Computed values

Ga/Cu(100) (single adatom) by transition-state theory on RPBE with r²SCAN+rVV10's prefactor (remark: the same calculation in r2SCAN+rVV10 missed its lab check on barriers) -> rate per path of hopping in the easiest direction (25 °C) 1.5e+07 s⁻¹, rate per path of hopping in the easiest direction (100 °C) 1.9e+08 s⁻¹, rate per path of hopping in the easiest direction (250 °C) 3.3e+09 s⁻¹, rate per path of hopping in the easiest direction (400 °C) 1.6e+10 s⁻¹
bare ($\bar{1}$11) surface of monoclinic ZrO$_{2}$, C atom (in C2H5; bonded to 2 H and C, and to Zr of the surface; C-C 1.53 Å, C-surface Zr 2.39 Å) of the adsorbed product of the step ZnEt* → Zn* + Et* (earlier: ZnEt2 dissociates at its bond to Et), 0.75 nm⁻² coverage by HSE06 ΔSCF on r²SCAN+rVV10 geometries (remark: its lab check passed, but had no case like this; the product may have lower forms) -> core-level C 1s binding energy (from the vacuum level of the adsorbate-free surface, calibrated to one measured line) 288.17 eV